Simulation summary

- Al<sub>6</sub>Ti<sub>2</sub>Y in P6/mmm: MACE-MPA-0 (machine-learned potential) cell volume per atom 17.4 Å^3/atom
- FInO<sub>3</sub>Se in P2<sub>1</sub>/m: PBEsol+D3(BJ) cell volume per atom 14.5 Å^3/atom